[transition-state theory on optB88-vdW//r2SCAN+rVV10] F-terminated amorphous HfO₂ (6.7 F nm⁻²), reaction [C2H6N]* + MoO2Cl2 → Cl* + [C2H6N]MoO2Cl at a full inhibitor layer of (dimethylamino)trimethylsilane (bound by SiMe3(NMe2) + F* → C2H6N* + SiC3H9F; 2.5 per nm²), 1.19 nm² cell, gas at 10 Pa (remark: not checked against measurements; from a constrained structure, not a true saddle; one patch of a glass that a learned potential made; the slab has a lower form; with estimated vibrations): log10 of the net rate per site in s⁻¹, ignoring competing reactions (250 °C) = -1.2, log10 of the net rate per site in s⁻¹, ignoring competing reactions (400 °C) = -1.1, log10 of the net rate per site in s⁻¹, ignoring competing reactions (550 °C) = -1.1